Calculated properties

Formula; Space group; Functional; Mass density [g/cc]; E_coh [eV atom⁻¹]; Fermi-level density of states [per eV per atom]
Li3Ga3SnGe2; P63mc; DFT (r2SCAN); 4.97; 2.98; 0.094